compound & space group & system & functional & remark & result \\
\hline
baddeleyite-type HfO$_2$ & - & V$_\text{O}$-N$_\text{O}$ complex, 4-fold Hf-coordinated O site (mean distance 2.20 Å) and 3-fold Hf-coordinated O site (mean distance 2.08 Å), total magnetic moment 1 μB for q = 0 and 0 μB for q = -1, metastable configuration for q = -1 & DD-r2SCAN & such barriers missed their lab check, and real ones can be far lower & classical barrier to electron trapping by the defect in charge state 0, from configuration-coordinate curves 0.10 eV; Marcus barrier for conduction-band electron capture by the 0 charge state 0.07 eV \\
β-Ga$_2$O$_3$ & C2/m, monoclinic & V$_\text{O}$-S$_\text{O}$ complex, 3-fold Ga-coordinated O site (mean distance 1.91 Å) and 4-fold Ga-coordinated O site (mean distance 2.01 Å), total magnetic moment 0 μB for q = +2 and 1 μB for q = +1, metastable configuration for q = +1 & HSE06 hybrid DFT & one charge is never the lowest (negative U); from an extrapolated curve; such barriers missed their lab check, and real ones can be far lower & classical barrier to electron trapping by the defect in charge state +2, from configuration-coordinate curves 0.14 eV; Marcus barrier for conduction-band electron capture by the +2 charge state 0.16 eV \\
β-Si$_3$N$_4$ & - & V$_\text{N}$-C$_\text{N}$ complex, 3-fold Si-coordinated N site (mean distance 1.73 Å) and 3-fold Si-coordinated N site (mean distance 1.74 Å), total magnetic moment 1 μB for q = -1 and 0 μB for q = -2, metastable configuration for q = -2 & r2SCAN meta-GGA & the pair isn't bound at some charges; such barriers missed their lab check, and real ones can be far lower & classical barrier to electron trapping by the defect in charge state -1, from configuration-coordinate curves 0.13 eV; Marcus barrier for conduction-band electron capture by the -1 charge state 0.08 eV; Marcus hole-capture barrier, q = -2 1.20 eV \\
HfZrO$_4$ & Pc, monoclinic & H$_\text{i}$-V$_\text{O}$ complex, O site, 2 Hf + 2 Zr neighbours at a mean 2.19 Å, net moment 0 μB at charge -1 and 1 μB at charge -2, metastable form at charge -2 & HISS & from an extrapolated curve; such barriers missed their lab check, and real ones can be far lower & classical barrier to electron trapping by the defect in charge state -1, from configuration-coordinate curves 0.04 eV; Marcus barrier for conduction-band electron capture by the -1 charge state 0.05 eV \\
4H-SiC & - & complex formed by vanadium incorporated on the Si sublattice and Cl incorporated on the C sublattice, on the hexagonal C and hexagonal Si sites, magnetic moment 2 μB in the 0 charge state and 3 μB in the -1 state, metastable configuration at charge 0 & HISS & the spin is unsure; depends on the cell's size; from an extrapolated curve; such barriers missed their lab check, and real ones can be far lower & classical barrier to electron trapping by the defect in charge state 0, from configuration-coordinate curves 0.01 eV \\
anatase TiO$_2$ & - & N$_\text{O}$ defect, net spin moment: 0 μB for charge +5, 1 μB for charge +4 & HSE06 hybrid DFT & it has rearranged away from the named sites; one charge is never the lowest (negative U); from an extrapolated curve; such barriers missed their lab check, and real ones can be far lower & classical barrier to electron trapping by the defect in charge state +5, from configuration-coordinate curves 0.00 eV; Marcus barrier for conduction-band electron capture by the +5 charge state 0.00 eV \\
wurtzite AlN & P63mc & Sr on Al's site, net spin 1 μB at charge 0 and 0 μB at charge -1 & r2SCAN meta-GGA & from an extrapolated curve; such barriers missed their lab check, and real ones can be far lower & E$_b$,p (classical, CC diagram, q = -1 before capture) 0.14 eV \\
wurtzite GaN & P6$_3$mc, hexagonal & V$_\text{Ga}$-O$_\text{N}$ complex, net spin moment: 1 μB for charge +1, 2 μB for charge 0 & HISS & the spin is unsure; may be a broken-symmetry spin state; such barriers missed their lab check, and real ones can be far lower & E$_b$,p (classical, CC diagram, q = 0 before capture) 0.14 eV; Marcus hole-capture barrier, q = 0 0.13 eV \\
B4 ZnO & - & V$_\text{Zn}$-N$_\text{O}$ complex, total magnetic moment 2 μB for q = +1 and 1 μB for q = 0, metastable configuration at q = +1 & r2SCAN meta-GGA & one charge is never the lowest (negative U); from an extrapolated curve; such barriers missed their lab check, and real ones can be far lower & classical barrier to electron trapping by the defect in charge state +1, from configuration-coordinate curves 0.17 eV; Marcus barrier for conduction-band electron capture by the +1 charge state 0.14 eV; Marcus hole-capture barrier, q = 0 0.01 eV \\
bixbyite In$_2$O$_3$ & Ia$\bar{3}$, cubic & Zn$_\text{In}$ defect, on In bonded to 6 O at 2.19 Å on average, magnetization 1 μB per cell at charge 0 and 0 μB per cell at charge -1, not the lowest-energy form at charge 0 & HSE06 hybrid DFT & the same atoms are lower as another defect; such barriers missed their lab check, and real ones can be far lower & classical barrier to electron trapping by the defect in charge state 0, from configuration-coordinate curves 0.07 eV; Marcus barrier for conduction-band electron capture by the 0 charge state 0.27 eV \\
diamond cubic Si & Fd-3m & interstitial F next to interstitial O, net spin 1 μB at charge 0 and 0 μB at charge -1, in a metastable form at charge 0 & DD-r2SCAN & one charge is never the lowest (negative U); such barriers missed their lab check, and real ones can be far lower & classical barrier to electron trapping by the defect in charge state 0, from configuration-coordinate curves 0.13 eV \\
α-Al2O3 & R-3c & C on O's site, net spin 1 μB at charge +1 and 2 μB at charge 0 & HISS & one charge is never the lowest (negative U); a lower electronic state was found; the carrier changes its orbital on the way; one vibration describes it poorly; from an extrapolated curve; such barriers missed their lab check, and real ones can be far lower & classical barrier to electron trapping by the defect in charge state +1, from configuration-coordinate curves 0.01 eV \\